Calculated properties

HSE06 with r2SCAN's spin-orbit shift gives 1L-MgPSe3/1L-PtO2 a calculated band gap E_g of the bottom layer of 3.43 eV and a calculated band gap E_g of the top layer of 3.04 eV.
r2SCAN+rVV10 predicts that C(0001) [P63/mmc] on ZrSi2(001) [Cmcm] has a work per unit area to separate the interface into two free surfaces of 0.366 J/m2, a closest atomic contact across the interface of 3.38 Å and a contact potential difference (CPD) of -0.143 eV.
HSE06 with spin–orbit coupling gives InAs0.75P0.25/InAs0.125P0.875 on InAs0.625P0.375(001) a conduction-band offset (second layer minus the first layer) of 0.290 eV, a valence-band offset (first layer minus the second layer) of 0.212 eV, a calculated band gap E_g of the first layer of 0.547 eV and a calculated band gap E_g of the second layer of 1.05 eV.
r2SCAN+rVV10 with HSE06 band edges gives K2PtCl4(001) [P4/mmm] grown on HfO2(001) [Pbca] a valence-band offset (film minus the substrate) of 4.32 eV and a conduction-band offset (film minus the substrate) of 1.38 eV.
r2SCAN+rVV10 with HSE06 band edges gives Pm-3m K3OI(100) on Fm-3m ZrO2(110) a valence-band offset (film minus the substrate) of 0.424 eV and a conduction-band offset (film minus the substrate) of -2.22 eV.
r2SCAN+rVV10 with HSE06 band edges predicts that NiF2(101) [P42/mnm] grown on MgB9N(0001) [R-3m] has a valence-band offset (film minus the substrate) of -2.10 eV and a conduction-band offset (film minus the substrate) of 1.53 eV.
r2SCAN+rVV10 with HSE06 band edges predicts that SnSe2 on WSi2N4 (remark: unreliable, as it has next to no gap; this method failed a lab check: barrier for holes) has a valence-band offset (bottom layer minus the top layer) of 0.788 eV.
r2SCAN+rVV10 predicts that SnO2(110) [P42/mnm] on InGaO3(10-12) [P63/mmc] has a work per unit area to separate the interface into two free surfaces of 2.36 J/m2, a closest atomic contact across the interface of 1.99 Å and an interface dipole Δ of -0.658 eV.
r2SCAN+rVV10 predicts that Fm-3m Ag(100) on C2/c NdB3O6(10-1) has a closest atomic contact across the interface of 2.61 Å and an interface dipole Δ of 0.636 eV.
r2SCAN+rVV10 with HSE06 band edges predicts that Nb(110) deposited on tetragonal zirconia-structured ZrO2(001) has a φ_Bn of 1.14 eV.
r2SCAN+rVV10 with HSE06 band edges gives BiOBr(001) [P4/nmm] grown on NdSF(001) [P4/nmm] (remark: 4f levels left out) a valence-band offset (film minus the substrate) of -1.44 eV and a conduction-band offset (film minus the substrate) of -0.699 eV.
r2SCAN+rVV10 with HSE06 band edges gives BaMoO4(101) [I41/a] grown on GeO2(100) [P42/mnm] a valence-band offset (film minus the substrate) of 2.91 eV and a conduction-band offset (film minus the substrate) of 4.69 eV.
r2SCAN+rVV10 with HSE06 band edges gives NaF(100) [Fm-3m] grown on ZrO2(100) [Pca21] a valence-band offset (film minus the substrate) of -2.51 eV and a conduction-band offset (film minus the substrate) of 0.822 eV.
r2SCAN+rVV10 with HSE06 band edges predicts that Fm-3m KF(100) on Cmc21 BaZnF4(110) has a valence-band offset (film minus the substrate) of -0.682 eV and a conduction-band offset (film minus the substrate) of 0.552 eV.
a dielectric-dependent hybrid with spin–orbit coupling predicts that a LaInO3/PbSnO3 heterostructure, coherently strained to (001)-oriented PbSnO3 has a valence-band offset (first layer minus the second layer) of -0.495 eV, a calculated band gap E_g of the first layer of 4.86 eV and a calculated band gap E_g of the second layer of 3.00 eV.
r2SCAN+rVV10 predicts that Co(110) [Fm-3m] on CuI(110) [F-43m] has a closest atomic contact across the interface of 2.46 Å and an interface dipole Δ of 0.575 eV.
r2SCAN+rVV10 gives Fm-3m AgBr(100) on Pmna PdP2O6(010) a closest atomic contact across the interface of 2.31 Å.
DFT (r2SCAN) gives Li on ZnS(110) an areal energy density of the interface of -3.45 J/m2.
dielectric-dependent PBE0 gives the 4H-SiC/Al0.7Si0.3O0.37N0.86 interface (remark: a learned potential made the glass) a calculated E_g,ins of 4.81 eV.
DFT (r2SCAN) gives Al1 Li1 O6 Pt2 (space group R3, rhombohedral) an E_form of -1.48 eV per atom.
DFT (r2SCAN) gives a Pt contact to AlGaAs2(110) an areal energy density of the interface of -1.41 J/m2.
r2SCAN+rVV10 gives AlPO4(0001) [P3121] on SrGeTeO6(0001) [P312] a work per unit area to separate the interface into two free surfaces of 2.14 J/m2, a closest atomic contact across the interface of 1.90 Å and an interface dipole Δ of 6.74 eV.
DFT (r2SCAN) gives the (10-10) surface of Zn2Cr7Se3S6 (space group P-31m) an E_surf of 0.75 J/m2.
r2SCAN+rVV10 with HSE06 band edges gives FePt(001) [P4/mmm]/BaZrO3(100) [Pm-3m] (remark: this method failed a lab check: a barrier's change between two metals on one substrate) a φ_Bn of 1.04 eV and a φ_Bp of 3.64 eV.